Computed values

Ge$_3$Si$_2$Sn in Pmn2$_1$
functional: DFT (r2SCAN)
enthalpy of formation: 0.05 eV atom⁻¹

Al$_3$AsGa$_3$P$_5$ in Cm
functional: DFT-PBEsol
enthalpy of formation: -0.47 eV atom⁻¹

α-germanium telluride
functional: PET-OMAD-S (machine-learned potential)
enthalpy of formation: -0.10 eV atom⁻¹
observed: formation enthalpy = -32.64 kJ/mol (298 K)

S$_4$SnV in C2/m, two-dimensional structure, 1 ML
functional: PW91
remark: doubtful: it includes the strain energy of another functional's geometry
enthalpy of formation: -0.52 eV atom⁻¹

C$_2$NbSi in P3m1
functional: revTPSS
enthalpy of formation: -0.03 eV atom⁻¹

BiSbSeTe$_2$ in R3m, two-dimensional structure, 1 ML
functional: SevenNet-0+D3(BJ) (machine-learned potential)
enthalpy of formation: -0.15 eV atom⁻¹

As$_4$In$_5$P in I$\bar{4}$
functional: DFT-PBEsol
enthalpy of formation: -0.20 eV atom⁻¹

InNbS$_6$Tl$_4$ in Cm
functional: DFT (LDA)
remark: doubtful: it includes the strain energy of another functional's geometry
enthalpy of formation: -0.57 eV atom⁻¹